First-principles data

## rearranged form of α-cristobalite SiO2(101) with NH2, recoil ejection of Si(NH2) from the surface, kick along the outward normal to the group Si(NH2) as a whole, which has 3 Si-O bonds to the surface and whose Si lies 2.35 Å below the highest atom, 1.63 nm² cell at 0 K, one trajectory after a recoil of 25.7 eV
r2SCAN molecular dynamics results
normal kinetic energy of Si(NH2) at 5.1 fs: 22.63 eV
normal kinetic energy of Si(NH2) at 10.35 fs: 17.04 eV
normal kinetic energy of Si(NH2) at 16.9 fs: 11.39 eV
normal kinetic energy of Si(NH2) at 24.75 fs: 8.17 eV
normal kinetic energy of Si(NH2) at 33.48 fs: 6.50 eV
normal kinetic energy of Si(NH2) at 43.61 fs: 5.17 eV